{"formula": "amorphous InGaZnO4", "case": "O atom (bonded to 1 In, 1 Ga and 1 Zn; 3.83 Å from the defect) at interstitial H (charge -1; as H on metal; nearest metals In at 1.9 Å, In at 2.0 Å, Ga at 3.2 Å, Ga at 3.3 Å and Ga at 3.4 Å)", "xc": "r2SCAN", "remark": "such values missed their lab check; a learned potential made the glass; usually not the lowest form at this charge; includes a lasting rearrangement of the glass; the sign means little, as η is near 1", "NQCC C_Q for ¹⁷O [MHz]": -4.86, "quadrupole asymmetry parameter η": 0.94}